Calculated properties

Crystal & Space group & Case & Functional & Computed band gap [eV] \\
\hline
silver calcium germanide Ag$_{2}$CaGe & Fm$\bar{3}$m & - & PBEsol & 0.00 \\
barium lutetium oxide Ba$_{2}$Lu$_{2}$O$_{5}$ & P4/mmm & under 20 GPa pressure & HSE06 & 3.47 \\